Simulation summary

When O3 on H-terminated Si0.5Ge0.5(100)-(2×1), with one H per dimer atom (coverage 0.82 per nm², reacted: split into O (on Si) and O2 (on Ge and Si), 1 O-O bond opened) is calculated with ωB97M-V//r²SCAN+rVV10 (remark: not checked against measurements; one random arrangement of the alloy; other products may be lower), the reactive adsorption energy from the gas (negative if exothermic) is -8.21 eV.
When BMe3 adsorbed on bare Si(100), with buckled dimers (p(2×2)) (coverage 0.85 per nm², reacted: split into BC2H6 (on Si) and CH3 (on Si), 1 B-C bond opened) is calculated with ωB97M-V//r²SCAN+rVV10 (remark: the same calculation in r2SCAN+rVV10 missed its lab check; other products may be lower), the reactive adsorption energy from the gas (negative if exothermic) is -2.24 eV.
We ran rev-vdW-DF2//r²SCAN+rVV10 on acetylacetone (enol) adsorbed on β-Si3N4(0001) with 6.0 NH2 and 6.0 NH per nm² (coverage 0.67 per nm², reacted: split into C5H7O2 (unbound) and H (on N), 1 O-H bond opened) (remark: not checked against measurements; other products may be lower) and found that its reactive adsorption energy from the gas (negative if exothermic) is -0.49 eV.
When H2S on clean amorphous HfO2 (coverage 0.84 per nm², reacted: split into SH (on Hf) and H (on O), 1 S-H bond opened) is calculated with ωB97M-V//r²SCAN+rVV10 (remark: not checked against measurements; one small patch, and a learned potential made the glass; other products may be lower), the reactive adsorption energy from the gas (negative if exothermic) is -2.16 eV.
When HF adsorbed on hydroxylated MgO(111), with 13.1 bridging OH per nm² (coverage 1.09 per nm², reacted: split into F (on Mg) and OH2 (with OH from the surface, unbound), 1 F-H bond opened) is calculated with r²SCAN+rVV10 (remark: not checked against measurements; other products may be lower), the reactive adsorption energy from the gas (negative if exothermic) is -1.55 eV.
We ran RPBE-D3//r²SCAN+rVV10 on AlMe3 adsorbed on GaN(10-10), with one F on each top Ga and one H on each top N (coverage 1.01 per nm², reacted: split into AlC2H6F (with F from the surface, on F) and CH3 (on Ga), 1 Al-C bond opened) (remark: not checked against measurements; counts from the monomer, though the vapour can be largely dimers; other products may be lower) and found that its reactive adsorption energy from the gas (negative if exothermic) is -2.38 eV.
We ran r²SCAN+rVV10 on Mo(NMe2)4 adsorbed on amorphous SiO2 with 4.1 F per nm² (coverage 0.69 per nm², reacted: 1 of its N on 1 Si, its Mo on 2 O, inserted into a surface bond, and in the surface 1 Si-O bond opened) (remark: not checked against measurements; one small patch, and a learned potential made the glass; the surface is metastable, as it has a lower form; other products may be lower) and found that its reactive adsorption energy from the gas (negative if exothermic) is -0.91 eV.
When EtOH adsorbed on bare θ-TaN(0001), ending in Ta (coverage 1.12 per nm², reacted: split into C2H5O (on Ta) and H (on Ta), 1 O-H bond opened) is calculated with rev-vdW-DF2 (remark: the same calculation in r2SCAN+rVV10 missed its lab check; the surface is metastable, as it has a lower form; other products may be lower), the reactive adsorption energy from the gas (negative if exothermic) is -3.57 eV.
When SiI4 adsorbed on the clean anatase TiO2(101) surface (coverage 0.86 per nm², reacted: split into SiI3 (on O and Ti) and I (on Ti), 1 I-Si bond opened) is calculated with r²SCAN+rVV10 (remark: not checked against measurements; other products may be lower), the reactive adsorption energy from the gas (negative if exothermic) is -1.87 eV.
When SiH3Cl adsorbed on bare NiAl(110) (coverage 1.08 per nm², reacted: split into SiH3 (on Ni) and Cl (on Al and Ni), 1 Si-Cl bond opened) is calculated with vdW-DF2 (remark: the same calculation in r2SCAN+rVV10 missed its lab check; other products may be lower), the reactive adsorption energy from the gas (negative if exothermic) is -0.34 eV.
We ran ωB97M-V//r²SCAN+rVV10 on WCl6 adsorbed on bare monoclinic ZrO2(-111) (coverage 0.75 per nm², reacted: split into WCl5 (on O and Zr) and Cl (on Zr), 1 W-Cl bond opened) (remark: not checked against measurements; other products may be lower) and found that its reactive adsorption energy from the gas (negative if exothermic) is -3.83 eV.
When thiophene adsorbed on bare W(110) (coverage 0.88 per nm², reacted: split into C4H4 (on W) and S (on W), 2 S-C bonds opened) is calculated with r²SCAN+rVV10 (remark: this method missed its lab check; other products may be lower), the reactive adsorption energy from the gas (negative if exothermic) is -5.90 eV.
When the BCl3/α-Al2O3(0001) adsorption system, bare surface (coverage 0.73 per nm², reacted: split into BCl2 (on Al and O) and Cl (on Al), 1 B-Cl bond opened) is calculated with HSE06-D3//r²SCAN+rVV10 (remark: not checked against measurements; other products may be lower), the reactive adsorption energy from the gas (negative if exothermic) is -2.97 eV.
When HCOOH on clean AlN(10-10) (coverage 1.08 per nm², reacted: split into CHO2 (on Al) and H (on N), 1 O-H bond opened) is calculated with ωB97M-V//r²SCAN+rVV10 (remark: not checked against measurements; other products may be lower), the reactive adsorption energy from the gas (negative if exothermic) is -4.33 eV.
When SiMe2Cl2 adsorbed on bare TiN(100) (coverage 0.86 per nm², reacted: split into SiC2H6Cl (on Ti) and Cl (on Ti), 1 Si-Cl bond opened) is calculated with rev-vdW-DF2 (remark: the same calculation in r2SCAN+rVV10 missed its lab check; other products may be lower), the reactive adsorption energy from the gas (negative if exothermic) is -1.46 eV.
We ran rev-vdW-DF2 on SiH2I2 adsorbed on bare Cu(111) (coverage 1.14 per nm², reacted: split into SiH2I (on Cu) and I (on Cu), 1 I-Si bond opened) (remark: the same calculation in r2SCAN+rVV10 missed its lab check; other products may be lower) and found that its reactive adsorption energy from the gas (negative if exothermic) is -2.17 eV.